Calculated properties

Compound & System & Method & Remark & Result \\
\hline
dimerized Si$_{0.5}$Ge$_{0.5}$(100) (2×1) precovered with one H per dimer atom and loaded with an additional 3.3 HCl per nm² & recoil ejection of Cl from the surface, single trajectory, topmost Cl bonded to 1 surface Si atom and given 4.246 eV of kinetic energy along the outward normal, 1.22 nm² supercell, T = 0 K & r2SCAN molecular dynamics & - & potential energy gain after 10.69 fs 0.54 eV; potential energy gain after 23.46 fs 1.35 eV; potential energy gain after 38.86 fs 1.98 eV; potential energy gain after 78.46 fs 2.59 eV; potential energy gain after 135.66 fs 3.14 eV \\
gas-phase insertion Ru(CH3)Cp(CO)2 + SiCl2 → Ru(SiCl2CH3)Cp(CO)2 & - & ωB97M-V//ωB97X-D3(BJ) & this method missed its lab check on transition metals' reaction enthalpies & ΔH$_{rxn}$ at 298 K -303.4 kJ/mol; ΔG$_r$ at 1 bar and 100 °C -232.3 kJ/mol; ΔG$_r$ at 1 bar and 200 °C -212.6 kJ/mol; ΔG$_r$ at 1 bar and 300 °C -192.9 kJ/mol; ΔG$_r$ at 1 bar and 400 °C -173.4 kJ/mol \\